| crystal | system | lab value | theory | remark | result |
|---|---|---|---|---|---|
| LaRu$_{2}$–GaSb(110) interface | - | - | r²SCAN | - | interfacial energy γ -0.92 J m-2 |
| MgO(100) [Fm$\bar{3}$m] covered by Hf$_{2}$N$_{2}$S(0001) [P$\bar{3}$m1] | - | - | r2SCAN+rVV10 with HSE06 band edges | - | valence band offset (Hf$_{2}$N$_{2}$S relative to MgO) 1.71 eV; conduction band offset (Hf$_{2}$N$_{2}$S relative to MgO) -3.23 eV |
| Si$_{3}$Ge(210) [P$\bar{4}$m2] [diamond structure (310)] covered by SiSe$_{2}$(110) [Ibam] | - | - | r2SCAN+rVV10 with HSE06 band edges | - | valence band offset (SiSe$_{2}$ relative to Si$_{3}$Ge) -1.70 eV; conduction band offset (SiSe$_{2}$ relative to Si$_{3}$Ge) 0.13 eV |
| film of Pt(100) [Fm$\bar{3}$m] on NdTe(100) [Fm$\bar{3}$m] | - | - | r2SCAN+rVV10 | - | work of separation 3.10 J m-2; minimum atom–atom distance between film and substrate 2.60 Å; contact potential difference (CPD) 2.74 eV |
| amorphous Dy0.7Mg0.3O1.35 on GaN | - | - | r2SCAN with hybrid band edges | a learned potential made the glass; 4f levels left out | valence band offset (barrier for holes) 1.052 eV |
| Ni(111) on Ga2O3(010) (β-gallia structure) | - | - | r2SCAN+rVV10 | this method failed a lab check: a work of adhesion's change between two substrates | work of separation 2.13 J m-2; work of adhesion W$_{ad}$ (at most 2γ_metal) 2.13 J m-2; contact angle θ 98 degrees |
| NbGa3 on BP(110) | - | - | r2SCAN with HSE06 band edges | this method failed its lab check | electron barrier height 1.29 eV; hole barrier height 0.65 eV |
| Sn on InGaP2(110) | - | - | r²SCAN | - | interfacial energy γ 0.51 J m-2 |
| bilayer CrCu$_{2}$Se$_{4}$ | - | - | r2SCAN+rVV10 | this method failed a lab check: work of separation | work of separation 0.355 J m-2 |
| ZrRu$_{2}$–In$_{2}$AsP(110) interface | - | - | r2SCAN with HSE06 band edges | this method failed its lab check | electron barrier height -0.04 eV; hole barrier height 0.79 eV |
| vertical In2Se3-up/SnSe heterostructure of monolayers | - | - | HSE06 with r2SCAN's spin-orbit shift | unreliable, as it has next to no gap | calculated energy gap of SnSe 1.510 eV; calculated energy gap of In$_{2}$Se$_{3}$-up 1.504 eV |
| film of NbRh$_{3}$(100) [Pm$\bar{3}$m] on ZnGa$_{2}$Se$_{4}$(100) [I$\bar{4}$] | - | - | r2SCAN+rVV10 | this method failed a lab check: work of separation | work of separation 2.34 J m-2 |
| GaSb/InAs interface (substrate: InP$_{0.6875}$Sb$_{0.3125}$(001)) | - | the interface of GaSb with InAs: valence band offset 0.51 eV (in size, InAs grown on GaSb); the interface of InAs with GaSb: conduction band offset 0.88 eV (GaSb's edge is the higher, 300 K) | HSE06 + SOC | - | conduction band offset (InAs relative to GaSb) -0.899 eV; valence band offset (GaSb relative to InAs) 0.589 eV; calculated energy gap of GaSb 0.610 eV; calculated energy gap of InAs 0.300 eV |
| F-43m AlAs(110) on I4/mmm Ca4Bi2O(001) | - | - | r2SCAN+rVV10 with HSE06 band edges | - | valence band offset (AlAs relative to Ca$_{4}$Bi$_{2}$O) -1.37 eV; conduction band offset (AlAs relative to Ca$_{4}$Bi$_{2}$O) -0.32 eV |
| CdGeAs$_{2}$(110) [I$\bar{4}$2d] covered by AgGaSe$_{2}$(110) [I$\bar{4}$2d], fit 3 | - | - | HSE | this method missed its lab check | valence band offset (AgGaSe$_{2}$ relative to CdGeAs$_{2}$) -0.70 eV; conduction band offset (AgGaSe$_{2}$ relative to CdGeAs$_{2}$) 0.24 eV |
| Ti in place of Mo at the interface of MoSi2(110) on Si(001) | 1.12×10¹⁴ per cm² | - | HSE | another sort of site lies lower; an idealized interface; the same calculation in r2SCAN failed its lab check | interface segregation energy with respect to a bulk-like site in MoSi$_{2}$ -0.49 eV; electron Schottky barrier height shift, doped minus undoped -0.06 eV |